Simulation summary

| Compound | Symmetry | Theory | Remark | Result |
|---|---|---|---|---|
| monoclinic Pd<sub>8</sub>In<sub>2</sub>Sb | C2/m | DFT (r2SCAN) | - | Bader volume averaged over Pd sites 16.6 Å3; Bader volume averaged over In sites 15.1 Å3; Bader volume averaged over Sb sites 17.1 Å3 |
| MgSc8S4 | I4/m | DFT (r2SCAN) | - | elastic tensor component C<sub>16</sub> 14.1 GPa |
| monoclinic Ag<sub>2</sub>VF<sub>7</sub> | C2/c | DFT (r2SCAN) | - | electron effective mass m* parallel to the reciprocal axis a* 18 m_e |
| monoclinic Nd[B(OH)<sub>4</sub>](SO<sub>4</sub>)·2H<sub>2</sub>O | P2<sub>1</sub>/m | hybrid DFT (HSE06) | 4f levels left out | computed smallest valence-to-conduction band separation at the same k-point 7.54 eV |
| orthorhombic Sc<sub>2</sub>Pd<sub>5</sub>Cu | Pbam | DFT (r2SCAN) | - | ΔH<sub>f</sub> -0.8 eV/atom |
| orthorhombic TaZnAl | Amm2 | DFT (r2SCAN) | metallic, and in good metals electrons carry most of the heat | B/G 1.43; longitudinal sound velocity 5.67 km/s; transverse acoustic velocity 3.41 km/s; average sound velocity 3.78 km/s; θ<sub>D</sub> 456 K; glass limit of κ<sub>lat</sub> 1.1 W/(m K) |
| ZrTiCo2 | Cmcm | DFT (r2SCAN) | - | Drude plasma frequency 4.19 eV; root-mean-square Fermi velocity 4.31 ×10⁵ m/s; interconnect figure of merit ρλ 12.8 ×10⁻¹⁶ Ω m²; minimum plasma frequency 4.00 eV; highest plasma frequency ω<sub>p</sub> in any direction 4.30 eV; resistivity scaling figure of merit ρλ for the best axis 12.2 ×10⁻¹⁶ Ω m² |
| tetragonal MgGaAlSe<sub>4</sub> | I-4 | hybrid DFT (HSE06) | - | computed E<sub>g</sub> 3.3 eV |
| tetragonal Sr<sub>2</sub>Ag | I4/mcm | DFT (r2SCAN) | - | V<sub>zz</sub> at the Sr nucleus 4.20 ×10²¹ V/m²; Sr quadrupolar asymmetry parameter η<sub>Q</sub> 0.23; absolute value of the nuclear quadrupole coupling constant of strontium 31.0 MHz; highest nuclear quadrupole resonance frequency of strontium 5.14 MHz; V<sub>zz</sub> at the Ag nucleus -0.96 ×10²¹ V/m²; Ag quadrupolar asymmetry parameter η<sub>Q</sub> 0.00 |
| MoF5 | C2/c | r2SCAN+U+rVV10 | - | electron effective mass m* 6.30 m_e |
| monoclinic BaPd<sub>3</sub>P<sub>2</sub> | C2/m | DFT (r2SCAN) | - | spectral width of the indefinite-permittivity range 0.00 eV; average imaginary part of the interband relative permittivity (800–2500 nm) 35 |
| MnAu6 | P4/mmm | DFT (r2SCAN) | metallic, and in good metals electrons carry most of the heat | B/G 4.38; longitudinal sound velocity 3.23 km/s; transverse acoustic velocity 1.35 km/s; average sound velocity 1.53 km/s; θ<sub>D</sub> 172 K; glass limit of κ<sub>lat</sub> 0.47 W/(m K) |
| triclinic NaHfCl<sub>14</sub> | P1 | r2SCAN+rVV10 | - | valence band effective density of states N<sub>v</sub> at room temperature 7.7e+20 per cm³; separation of the two highest valence bands in the VBM spin channel 0.01 eV; separation of the valence-band edges of the two spin channels 0.02 eV |
| rhombohedral Ba<sub>2</sub>CaSbO<sub>6</sub> | R-3 | DFT (r2SCAN) | - | average spin moment m<sub>s</sub> per O site including the moments it induces 0.17 Bohr magnetons |
| tetragonal La<sub>2</sub>SeF<sub>4</sub> | P4<sub>2</sub>/mnm | DFT (r2SCAN) | - | Bader volume averaged over La sites 18.2 Å3; Bader volume averaged over Se sites 28.7 Å3; Bader volume averaged over F sites 12.9 Å3 |
| orthorhombic LuNi<sub>5</sub>Sn | Pnma | DFT (r2SCAN) | - | DOS(E<sub>F</sub>) (with SOC) 0.83 per eV per atom |
| tetragonal KLi<sub>2</sub>SbS<sub>4</sub> | I-42m | DFT (r2SCAN) | - | occupation n_3p per K atom 6.0; occupied K 3p band centre relative to the VBM -12.17 eV; occupation n_5s per Sb atom 1.3; occupied Sb 5s band centre relative to the VBM -10.13 eV; occupation n_5p per Sb atom 2.5; occupation n_3p per S atom 4.9 |
| NbRuGe | P-62m | DFT (r2SCAN) | - | absorption cross section per unit volume of a small sphere in water from 400 to 700 nm 9.9 μm²/μm³; absorption cross section per unit volume of a small sphere in water from 700 to 1350 nm 3.7 μm²/μm³ |
| orthorhombic SrYAgSe<sub>2</sub>S | Cmcm | DFT (r2SCAN) | - | nearest-neighbour Ag–S distance 2.54 Å; nearest-neighbour Ag–Se distance 2.60 Å; nearest-neighbour Y–S distance 2.84 Å; nearest-neighbour Sr–S distance 3.02 Å |
| monoclinic CuOsCl<sub>6</sub> | C2/m | r2SCAN+U+rVV10 | - | average partial charge on copper by Bader partitioning 1.00 e; average partial charge on osmium by Bader partitioning 1.50 e; average partial charge on chlorine by Bader partitioning -0.42 e |
| monoclinic MnOCl | P2<sub>1</sub>/m | r2SCAN+U+rVV10 | - | conduction-band effective mass along b 0.32 m_e; electron effective mass m<sub>e</sub>* at 3° from a 4.9 m_e; electron effective mass at 3° from the normal to the ab plane 17 m_e |
| tetragonal Ni<sub>5</sub>GeSb | P4/mmm | DFT (r2SCAN) | - | V<sub>zz</sub> at the Ge nucleus -2.44 ×10²¹ V/m²; Ge quadrupolar asymmetry parameter η<sub>Q</sub> 0.00; absolute value of the nuclear quadrupole coupling constant of germanium 11.6 MHz; highest nuclear quadrupole resonance frequency of germanium 1.93 MHz; V<sub>zz</sub> at the Sb nucleus -6.91 ×10²¹ V/m²; Sb quadrupolar asymmetry parameter η<sub>Q</sub> 0.00 |
| orthorhombic CaPb<sub>2</sub>PtO<sub>6</sub> | Cmmm | DFT (r2SCAN) | - | L* (CIELAB colour) 53; CIELAB a* 0.00; yellowness (b*) 3; chroma (C*<sub>ab</sub>) 3 |
| monoclinic NiCu<sub>2</sub>Al<sub>2</sub> | C2/c | DFT (r2SCAN) | - | absorption cross section per unit volume of a small sphere in water from 400 to 700 nm 16 μm²/μm³; absorption cross section per unit volume of a small sphere in water from 700 to 1350 nm 6.4 μm²/μm³ |
| orthorhombic HoCoSn | Pnma | DFT (r2SCAN) | - | ρλ product along the least favorable axis 44.3 ×10⁻¹⁶ Ω m² |
| rhombohedral ZrNI | R-3m | r2SCAN+rVV10 shifted to the HSE06 gap | - | index of refraction at 589 nm for light polarized perpendicular to the c-axis 2.79; n<sub>c</sub>(589 nm) 2.78 |
| orthorhombic CaMg<sub>4</sub>Cu<sub>2</sub> | Cmmm | DFT (r2SCAN) | - | distance between nearest copper atoms 2.37 Å; nearest-neighbour Mg–Cu distance 2.68 Å; nearest-neighbour Ca–Cu distance 3.26 Å |
| monoclinic Sr<sub>2</sub>BiCrO<sub>6</sub> | C2/m | r2SCAN+U | - | volume 13 Å³ per atom |
| Cu2NpRuO8 | Cmmm | DFT (r2SCAN) | - | magnetic moment per atom 0.0 μ_B/atom |
| Sc4Pd2AgZn | R-3m | DFT (r2SCAN) | - | nearest-neighbour Sc–Pd distance 2.82 Å; nearest-neighbour Sc–Zn distance 2.86 Å; nearest-neighbour Sc–Ag distance 2.90 Å |
| orthorhombic Hf<sub>2</sub>TiCo<sub>2</sub>Si<sub>3</sub> | Cmcm | DFT (r2SCAN) | - | DOS(E<sub>F</sub>) (with SOC) 0.57 per eV per atom; cohesive energy per atom with spin-orbit coupling (SOC) 5.78 eV/atom |
| C8H24As6BiN2RbS12 | R-3 | hybrid DFT (HSE06) | - | computed smallest valence-to-conduction band separation at the same k-point 3.04 eV; computed fundamental gap including spin–orbit effects 2.50 eV; computed direct band gap with SOC 2.72 eV |